M-fergusonite lutetium niobate, N-on-O substitution by r2SCAN, against HSE06's band edges → classical capture barrier 1.20 eV, acceptor PL peak energy 2.32 eV